First-principles data

Formula; Space group; System; Method; Remark; Result; experiment
monoclinic InIr₃S₆; Pc; start: r²SCAN; GW (G₀W₀@r2SCAN); -; calculated band gap 1.5 eV; -
BaH2B2O5; Cm; -; DFT (PBE); -; formation energy -2.2 eV per atom; -
KCmPd6; Fm-3m; -; r2SCAN meta-GGA; -; bulk modulus 108 GPa; -
SrAl2O4; Pc; -; r2SCAN meta-GGA; -; formation energy -3.2 eV per atom; SrAl2O4 (α, P21): formation enthalpy = -2338.9 kJ/mol (298 K)
orthorhombic manganese carbodiimide; Pnnm; -; a study of an altermagnet's splitting in HSE06 (with r2SCAN's k-mesh correction); -; mean altermagnetic splitting in HSE06 0.053 eV; -
orthorhombic InTeI; Pmn2₁; -; HSE06 hybrid DFT; -; calculated band gap 2.3 eV; -
orthorhombic BiRhTe; Pmn2₁; -; r2SCAN meta-GGA; -; formation energy -0.4 eV per atom; -
orthorhombic lutetium(III) selenide; Fddd; -; r2SCAN meta-GGA; -; formation energy -2.1 eV per atom; -
Sr2CdBeTe4; I-42m; -; r2SCAN+rVV10; -; volume 29 Å³ per atom; -
trigonal Cu₂TiS₂; P3̄m1; -; r2SCAN+rVV10; -; "largest atomic moment 1.39 μB; magnetisation 0.00 T"; -
La2Zn17; R-3m; -; r2SCAN meta-GGA; -; "density 7.46 g/cm³; energy above competing phases -2 meV/atom; cohesive energy 2.03 eV/atom; states at Fermi level 0.21 per eV per atom"; -
cubic LaPtSn; F4̄3m; -; r2SCAN meta-GGA; -; magnetic moment 0.3 μB per atom; -
Mg2TaN3; C2/c; -; HSE06 hybrid DFT; -; "calculated least direct gap 2.15 eV; density 7.33 g/cm³; energy above competing phases 15 meV/atom"; -
hexagonal Sc₂ZrO₂S₂; P6₃/mmc; -; r2SCAN meta-GGA; -; formation energy -2.9 eV per atom; -
hexagonal Ta₃Co₃B₂P; P6̄2m; -; r2SCAN meta-GGA; -; "largest atomic moment 0.88 μB; magnetisation 0.00 T; size of the spin polarisation at Fermi level 0.0 %; lead of parallel spins over the best other order -18 meV per magnetic atom"; -
monoclinic Na₂LiFeF₆; P2₁/c; -; r2SCAN+U; -; "largest atomic moment 4.08 μB; magnetisation 0.00 T; lead of parallel spins over the best other order -1 meV per magnetic atom"; -
hexagonal TaMoB₄; P6/mmm; -; r2SCAN meta-GGA; -; "density 9.93 g/cm³; energy above competing phases 129 meV/atom; cohesive energy 6.87 eV/atom; states at Fermi level 0.36 per eV per atom"; -
monoclinic RbAuCl₃; C2/m; -; HSEsol; -; magnetic moment 0.0 μB per atom; -
trigonal Li₅CuS₃; P3m1; -; r2SCAN meta-GGA; -; magnetic moment 0.0 μB per atom; -
tetragonal CsAlTe₂; I4/mcm; -; HSE06 hybrid DFT; -; calculated band gap 2.7 eV; -
tetragonal europium hafnate; P4̄m2; -; r2SCAN meta-GGA; the magnetic order is undecided; magnetic moment 1.1 μB per atom; -
monoclinic TlAuS₃; C2/c; -; HSE06 hybrid DFT; -; calculated band gap 2.0 eV; -
trigonal lithium metatitanate; P3₁12; -; the Bethe-Salpeter equation (on r2SCAN's bands); -; "binding energy of the lowest singlet exciton by the Bethe-Salpeter equation 0.815 eV; height of the first bright exciton above the lowest singlet 248 meV; separation of the lowest singlet from the first that isn't dark 0.000 meV; total oscillator strength of the first bright exciton 1.27 per nm³; best-polarised oscillator strength of the first bright exciton 1.9 per nm³; height of the lowest singlet exciton above the lowest triplet 35.6 meV"; -
Cs10Cu9Cl20; P-1; -; r2SCAN meta-GGA; -; volume 34 Å³ per atom; -